First-principles data

PBEsol ΔSCF on r²SCAN+rVV10 geometries gives an N atom (in C6H18N3Si; bonded to 2 C and Si, and to Ru of the surface) of reacted SiH(NMe2)3 (split into C6H18N3Si (on Ru) and H (on Ru)) on bare RuAl(110) (coverage 1.00 per nm²) (remark: not checked against measurements; other products may be lower) a core-level N 1s binding-energy shift (relative to N bonded to 2 C and Si in gaseous SiH(NMe2)3, after adding the adsorbate-free surface's work function) of -0.16 eV. HSE06 ΔSCF predicts that an N atom (bonded to 4 Ga at 1.90 to 1.95 Å; 3.2 Å from the defect's centre; 1.7 Å into the GaN from the interface at the Ga face (0001) of GaN) at an N vacancy with added O (charge +1; 1.5 Å into the GaN from the interface at the Ga face (0001) of GaN) in a stack of Al2O3 on GaN(0001) (remark: atoms' shifts narrowly missed their lab check; one small model of the interface; the glass has partly ordered) has a core-level N 1s binding-energy shift (relative to the mean line inside the GaN without the defect) of 0.45 eV. HSE06 ΔSCF on r²SCAN+rVV10 geometries predicts that an N atom (in C12H33HfN4; bonded to 2 C and Hf; one of 3 alike) of reacted Hf(NEtMe)4 (turned into C12H33HfN4 (with H from the slab, on O)) on amorphous HfO2 with 6.7 OH per nm² (coverage 0.42 per nm²) (remark: not checked against measurements; one small patch, and a learned potential made the glass; other products may be lower) has a core-level N 1s binding-energy shift (relative to N bonded to 2 C and Hf in gaseous Hf(NEtMe)4) of -1.23 eV. PBEsol ΔSCF on r²SCAN+rVV10 geometries gives an N atom (bonded to 2 C and Si) of intact adsorbed SiH3(NiPr2) on bare TiSi2 (001) substrate (C54 phase) (adsorbed at an areal density of 0.64/nm²) (remark: not checked against measurements; the thin slab distorts; the surface is metastable, as it has a lower form; a bond of the surface opens) a core-level N 1s binding-energy shift (relative to N bonded to 2 C and Si in gaseous SiH3(NiPr2), after adding the adsorbate-free surface's work function) of -1.82 eV.